First-principles data

We ran LAK on r2SCAN geometries on an O atom (bonded to 4 In at 2.11 to 2.39 Å) in a-InGaZnO$_{4}$ model prepared by cooling at 270 K/ps (undefected host, quenched structure no. 3) (remark: such values missed their lab check; a learned potential made the glass; the sign means little, as η is near 1) and found that its quadrupole coupling C_Q of ¹⁷O is 2.34 MHz.
We ran optB88-vdW//rev-vdW-DF2 on the (102) surface of NbAl3 [I4/mmm] (axes: 3.8 × 3.8 × 8.6 Å) (remark: not checked against measurements) and found that its work function is 4.3 eV.
When Hf migration by the vacancy mechanism in alpha-Al2O3 [R-3c] (path: the lowest for long-range travel within one plane, on Al's site, paired with a vacancy of Al, charge -2) is calculated with HSE06 hybrid DFT (remark: not checked against measurements), the lowest principal value of the saddle's elastic dipole less the ground state's orientation average (positive if it expands the crystal) is 0.0 eV, the middle principal value of the saddle's elastic dipole less the ground state's orientation average (positive if it expands the crystal) is 3.4 eV and the highest principal value of the saddle's elastic dipole less the ground state's orientation average (positive if it expands the crystal) is 19.3 eV.
We ran r2SCAN on HSE06 geometries on the P$_{\mathrm{Si}}$-Vac$_{\mathrm{O}}$ associate in low quartz (silicon(IV) oxide) (charge 0, spin 1/2, about C1 symmetry, nucleus: Si with 3 O at 1.64 Å, with the most spin) and found that its net spin on the atom (in its Voronoi cell) is 0.414 electrons.